Density, by material and method

Li2In2GeSe6 (Cc)
- calculated, r2SCAN: 4.5 g/cm³
- calculated, r2SCAN+rVV10: 4.63 g/cm³
- expt.: 4.642 g/cm³ (monoclinic, X-ray density)

Zr2PbC MAX phase
- calculated, r2SCAN: 8.93 g/cm³
- calculated, r2SCAN+rVV10: 9.02 g/cm³
- calculated, PBEsol: 9.18 g/cm³
- expt.: 9.2 g/cm³ (M2AX (211 MAX phase), theoretical density from lattice parameters)

Na2Y2B2TeO10 (P21/c)
- calculated, r2SCAN: 4.32 g/cm³
- calculated, r2SCAN+rVV10: 4.36 g/cm³
- expt.: 4.339 g/cm³ (calculated from X-ray cell, X-ray diffraction)

perite (PbBiO2Cl)
- calculated, r2SCAN: 8.13 g/cm³
- calculated, PBE: 7.81 g/cm³
- calculated, LDA: 8.732 g/cm³
- expt.: 8.16 g/cm³ (perite)

Cs2OsCl6 (Fm-3m)
- calculated, r2SCAN+rVV10: 4.28 g/cm³
- calculated, r2SCAN: 4.087 g/cm³
- expt.: 4.24 g/cm³ (cubic)

FePS3 (C2/m)
- calculated, rev-vdW-DF2: 3.271 g/cm³
- calculated, r2SCAN+rVV10: 3.14 g/cm³
- calculated, r2SCAN: 2.98 g/cm³
- expt.: 3.1 g/cm³ (X-ray density, X-ray diffraction)

Tl4SnS3 (P4/ncc)
- calculated, r2SCAN+rVV10: 7.89 g/cm³
- calculated, r2SCAN: 7.5 g/cm³
- expt.: 7.85 g/cm³ (directly measured density)
- expt.: 7.84 g/cm³ (tetragonal)

EuS (Fm-3m)
- calculated, PBEsol: 6.554 g/cm³
- expt.: 5.75 g/cm³ (cubic, theoretical density)

Ba2PaPuO6 (Fm-3m)
- calculated, r2SCAN: 7.87 g/cm³
- expt.: 8.34 g/cm³ (cubic)

antiperovskite Mn4N (Pm-3m)
- calculated, PBE: 7.32 g/cm³
- calculated, r2SCAN: 6.19 g/cm³
- expt.: 6.76 g/cm³ (X-ray)
- expt.: 6.789 g/cm³ (X-ray density)

Li2Si2O5 (Ccc2)
- calculated, LDA: 2.517 g/cm³
- calculated, r2SCAN: 2.46 g/cm³
- calculated, PBE: 2.37 g/cm³
- expt.: 2.454 g/cm³ (orthorhombic)

YbSi (Cmcm)
- calculated, PBE: 7.173 g/cm³
- calculated, r2SCAN: 7.294 g/cm³
- expt.: 8.169 g/cm³ (X-ray)